{"formula": "cubic yttrium sesquioxide", "sg": "Ia-3", "case": "defect pair of a Si dopant on an Y site and a missing O atom, charge +1, C1 symmetry, local vibrational mode: the 2nd highest of 3", "xc": "HSE06 at r²SCAN's lattice", "remark": "its lab check passed, but had no case like this", "wave number within the harmonic approximation [cm^-1]": 684}
{"formula": "an extra He atom in amorphous WSi2", "case": "mean over cells, without zero-point energy", "xc": "PBEsol on rescaled r²SCAN geometries", "remark": "not checked against measurements; a most stable site has a host atom moved to another place, and a lower one may have been missed; for H in metallic glasses such barriers are mostly above the measured ones; a learned potential made the glass", "activation energy for diffusion Qd [eV]": 2.43}